{"compound": "anti-K2NiF4-type Ca4Bi2O", "system": "+1.5% biaxial strain parallel to (100)", "method": "PET-OMat-S (machine-learned potential)", "volume [Å³/atom]": 28}
{"compound": "HfZrPt2Pd4", "space_group": "P4/mmm, No. 123", "system": "+1.6% biaxial strain parallel to (110)", "method": "PBEsol", "volume [Å³/atom]": 16}
{"compound": "cubic Pt3Al", "method": "LAK", "volume [Å³/atom]": 15}
{"compound": "Al5PtPd2", "space_group": "I4/mmm, No. 139", "method": "HSE06", "volume [Å³/atom]": 15}